Simulation summary

Boltzmann equation in r²SCAN run on tetragonal Ta2Ba3O8 in I41/a finished: share of the lattice thermal conductivity that is tunnelling between modes at 300 K by the Boltzmann equation in r2SCAN = 35.39 %, ratio of the lattice thermal conductivity in r2SCAN at 300 K in the best direction to that in the worst = 1.11, lattice thermal conductivity in r2SCAN at 300 K in the worst direction = 1.32 W/(m K), mean width of the phonons, as a share of their frequency, in r2SCAN at 300 K = 3.4 %, mean lattice thermal conductivity at 300 K by the Boltzmann equation in r2SCAN = 1.42 W/(m K)
Boltzmann equation in r²SCAN run on orthorhombic CaZrO3 in Pnma finished: share of the lattice thermal conductivity that is tunnelling between modes at 300 K by the Boltzmann equation in r2SCAN = 15.55 %, ratio of the best direction's lattice thermal conductivity to the worst's at 300 K by the Boltzmann equation in r2SCAN = 1.14, lattice thermal conductivity in its worst direction at 300 K by the Boltzmann equation in r2SCAN = 3.97 W/(m K), mean width of the phonons, as a share of their frequency, at 300 K by the Boltzmann equation in r2SCAN = 2.83 %, mean lattice thermal conductivity in r2SCAN at 300 K = 4.32 W/(m K); vs experiment: thermal conductivity 4.6 W/(m K) (commercial dielectric ceramic grade)
Boltzmann equation in r²SCAN run on orthorhombic LaScO3 in Pnma finished: share of the lattice thermal conductivity that is tunnelling between modes at 300 K by the Boltzmann equation in r2SCAN = 8.54 %, ratio of the best direction's lattice thermal conductivity to the worst's at 300 K by the Boltzmann equation in r2SCAN = 1.17, lattice thermal conductivity in r2SCAN at 300 K in the worst direction = 4.71 W/(m K), mean width of the phonons, as a share of their frequency, at 300 K by the Boltzmann equation in r2SCAN = 2.64 %, mean lattice thermal conductivity at 300 K by the Boltzmann equation in r2SCAN = 5.13 W/(m K)
Boltzmann equation in r²SCAN run on wolframite-type NbScO4 finished: share of the lattice thermal conductivity that is tunnelling between modes at 300 K by the Boltzmann equation in r2SCAN = 6.06 %, ratio of the lattice thermal conductivity in r2SCAN at 300 K in the best direction to that in the worst = 1.83, lattice thermal conductivity in r2SCAN at 300 K in the worst direction = 5.69 W/(m K), mean width of the phonons, as a share of their frequency, in r2SCAN at 300 K = 1.9 %, mean lattice thermal conductivity at 300 K by the Boltzmann equation in r2SCAN = 8.31 W/(m K)